Experimentally, bulk Ba1 S2 Sn1 (monoclinic, P21/c) has a band gap of 2.4 eV. Within HSE06@PBE, monoclinic Ba1 S2 Sn1(010) (#14) (12.5 Å film) is found to have a theoretical band gap of 2.65 eV.
Within DFT (PBE), tetragonal Cd1 S2 Sn1(110) (#123) (11.1 Å film) is found to have a density of states within about 0.2 eV of the Fermi energy of 0.153 states/eV per atom.
tetragonal Ru2 Ti1 W1(110) (#123) (6.3 Å film) was studied in DFT (r2SCAN), where its density of states within about 0.2 eV of the Fermi energy equals 0.672 states/eV per atom.
Within DFT (PBEsol), a neutral Co vacancy in fluorite-type CoSi2 (Fm-3m) (24-atom cell) is found to have an average outward breathing displacement of the defect's nearest neighbours of -0.019 Å and a maximum host-atom displacement Δr_max of 0.019 Å.
Within DFT (PBEsol), orthorhombic Hf4 Lu1 Y1 Zr2 (#25) is found to have a V/N of 23.2 Å³/atom.
tetragonal ordered Ba3Sn0.5Si0.5O5 (#121) was studied in MACE-MPA-0+D3(BJ) (machine-learned potential) (remark: doubtful: the cell and its end members may not have kept one structure), where its excess enthalpy over a mechanical mixture of I4/mcm Ba3SiO5 and I4/mcm Ba3SnO5 equals 16.18 meV per atom.
Within DFT (PBEsol), orthorhombic ordered TiSi0.5Ge0.5O4 (#71) is found to have a formation enthalpy of -2.66 eV per atom.
Within DFT (PBE), Bi_{Mo} (site 1 of 2) in trigonal ordered W0.25Mo0.75N (#164) (8.33% Bi) is found to have a density of states within about 0.4 eV of the Fermi energy of 0.410 states/eV per atom.